DFT results

crystal & system & method & remark & result \\
\hline
Si-O hydrolysis of SiF3-OSn(OH)3(aq) by H2O (Sn silicate cluster) & model with 3 extra explicit waters, reacting associatively in pure water & PBE0-D3(BJ)/SMD//B3LYP-D4 & this method missed its lab check; in ωB97M-V/SMD it lies below a neighboring minimum, so is no barrier from that side; includes the metal's uptake of water; the metal may hold too few waters; forms with a further bridge, which can be much lower, were left out & G_rel of the 2nd TS (H transfer, 25 °C, reference: reactants at infinite separation) -16.9 kJ mol⁻¹ \\
C adatom on Ru(0001) precovered with 3.9 C atoms per nm² & periodic surface cell of 1.02 square nanometres & rev-vdW-DF2 & the layer rearranges into a higher form than its reference, and a lower one may exist; the search may have missed a lower arrangement of the layer & net atoms-in-molecules (AIM) charge of the adsorbate -0.56 e; ΔWF on adsorption 0.09 eV; top harmonic vibrational frequency of the adsorbed species 616 cm-1 \\